Simulation summary

crystal; space group; case; functional; remark; ΔE_f [eV]
orthorhombic Pt2CuAl; Pmmm, orthorhombic; neutral Al vacancy (V_Al), relative to the pure elements, supercell of 32 atoms; PBEsol; doubtful; 3.3
ScCu8Sn3; P3m1; neutral Sn-on-Cu antisite (site 2 of 4), 36-atom cell, from the pure elements; HSE06; doubtful: it includes the strain energy of another functional's geometry; 1.2
Mo6CoPt; P4/mmm; neutral Co vacancy, 32-atom cell, from the pure elements; HSE06; doubtful: it includes the strain energy of another functional's geometry; -1.9
InGaAsSb; Pmn21; neutral Ga vacancy, 32-atom cell, from the pure elements; PET-OMAD-S (machine-learned potential); -; 2.2
cubic CaPt4Ag; F-43m, cubic; neutral interstitial H atom (H_i), relative to the pure elements, supercell of 24 atoms; rev-vdW-DF2; doubtful: it includes the strain energy of another functional's geometry; 0.4
tetragonal CsBC4N4; I4_1/a, tetragonal; neutral N-on-B antisite defect (N_B), relative to the pure elements, supercell of 40 atoms; r2SCAN; -; 2.9
rhombohedral InAl5As6; R3, rhombohedral; neutral In-on-Al antisite defect (In_Al) (site 3 of 3), relative to the pure elements, supercell of 24 atoms; r2SCAN; -; 0.6
tetragonal Zr2Nb2CN; P4mm, tetragonal; neutral C-on-N antisite defect (C_N), relative to the pure elements, supercell of 24 atoms; PBEsol; -; 1.2
orthorhombic In2Al2P3As; Fmm2, orthorhombic; neutral In interstitial (In_i), relative to the pure elements, supercell of 32 atoms; MS1; doubtful: it includes the strain energy of another functional's geometry; 4.7
tetragonal Pd8Zn2P; P4/mmm, tetragonal; neutral Pd-on-Zn antisite defect (Pd_Zn), relative to the pure elements, supercell of 44 atoms; GAM; doubtful: it includes the strain energy of another functional's geometry; 1.2
trigonal KAg3CdC6N6; P312, trigonal; neutral C vacancy (V_C), relative to the pure elements, supercell of 34 atoms; PET-OMat-S (machine-learned potential); -; 3.6
rhombohedral SnGe11; R3, rhombohedral; neutral Ge vacancy (V_Ge) (site 4 of 7), tin-rich, 48 atoms/cell; HSE06; doubtful: it includes the strain energy of another functional's geometry; 2.9